crystal	case	method	remark	bond length Br-Si (to the surface) [Å]	height above the adsorbate-free surface's top heavy atom [Å]
clean Si(111)-(2×2) adatom–rest-atom surface	Br atom (bonded to Si of the surface) of reacted HBr (split into Br (on Si) and H (on Si)), coverage = 0.65/nm2	r2SCAN+rVV10	the real surface's full reconstruction is left out; other products may be lower	2.24	2.5